Computed values

r²SCAN+rVV10 gives HfCl4 adsorbed on a full inhibitor layer of pivalic acid (bound by tBuCOOH → C5H9O2* + ½ H2; 3.4 per nm²), less one molecule per cell, on clean (111) facet of Cu (1.48 nm² cell) (remark: the inhibitors move aside, over an unknown barrier) a nearest-neighbour distance from the molecule's Cl to surface Cu of 2.44 Å, a nearest-neighbour distance from the molecule's Hf to surface Cu of 2.87 Å, a d_min(Hf_molecule–O_inhibitor) of 1.97 Å, a height of the precursor's Hf relative to the undisturbed layer's topmost non-H atom of -2.3 Å and an adsorbate net charge from Bader analysis of -0.09 e.